At the r2SCAN level, a (101) slab of Sc₄Ni₃Zn (P4/mmm, #123) (terminated by half a layer of Ni, with 2 Sc beneath) shows an out-of-plane displacement of outer nickel atoms (positive away from the slab centre) of -0.52 Å.
According to r2SCAN, the (010) surface of Ag3BiCd2O6 (C2/m) (ending in Cd over AgO2) has an out-of-plane displacement of outer cadmium atoms (positive away from the slab centre) of -0.15 Å.
According to r2SCAN+U, a (110) slab of MgMnSi₂O₆ (C2/c, #15) (O-terminated, with Mn beneath) has an out-of-plane displacement of outer oxygen atoms (positive away from the slab centre) of -0.01 Å.
At the r2SCAN+rVV10 level, a (100) slab of ZrSe₂S (P2₁/m, #11) (Se-terminated, with S beneath) shows an out-of-plane displacement of outer selenium atoms (positive away from the slab centre) of 0.17 Å.
At the r2SCAN level, a (101) slab of SrPt₂Ge₂ (P4/nmm, #129) (terminated by half a layer of Sr, with PtGe beneath) shows an out-of-plane displacement of outer strontium atoms (positive away from the slab centre) of -0.19 Å.
According to r2SCAN, a (010) slab of ZrCr₂ (Cmcm, #63) (Cr-terminated, with 2 Zr beneath) has an out-of-plane displacement of outer chromium atoms (positive away from the slab centre) of 0.09 Å.
According to r2SCAN, the (11-1) surface of RbSbO2 (C2/c) (ending in O over Sb) has an out-of-plane displacement of outer oxygen atoms (positive away from the slab centre) of -0.42 Å.
At the r2SCAN level, a (10-10) slab of rubidium hexafluorohafnate (P-3m1, #164) (Rb-terminated, with F beneath) shows an out-of-plane displacement of outer rubidium atoms (positive away from the slab centre) of -0.24 Å.